First-principles data

crystal  case  method  result
the reaction CH3C(CH2)OH* → CH3C(CH)OH* + H* on Ir(111)  -  rev-vdW-DF2  C-H separation at the saddle point for the dissociating bond 1.50 angstrom; modulus of the imaginary harmonic frequency of the transition structure on a rigid slab 772 cm^-1; net adsorbate charge at the transition state from Bader analysis -0.17 e; ΔZPE‡ (forward) -0.15 eV
reaction Me-amd* + O* → CH3NC(CH3)NCH2* + OH* on Ru(0001)  Me-amd: N,N'-dimethylacetamidinate  rev-vdW-DF2  C-H separation at the saddle point for the dissociating bond 1.45 angstrom; transition-state H–O distance for the bond being formed 1.26 angstrom; modulus of the imaginary harmonic frequency of the transition structure on a rigid slab 1401 cm^-1; net adsorbate charge at the transition state from Bader analysis -1.14 e; ΔZPE‡ (forward) -0.15 eV